First-principles data

Al$_{8}$AuPt$_{3}$ in Pm$\bar{3}$m, no. 221 by DFT-HSE06 (remark: doubtful) => alloy formation enthalpy from the Fm$\bar{3}$m parent compounds AuAl$_{2}$ and PtAl$_{2}$ -2.265 meV per atom
Al$_{4}$AuPt in P4/mmm, no. 123 by LAK (remark: doubtful: the cell and its end members may not have kept one structure) => alloy formation enthalpy from the Fm$\bar{3}$m parent compounds AuAl$_{2}$ and PtAl$_{2}$ -0.671 meV per atom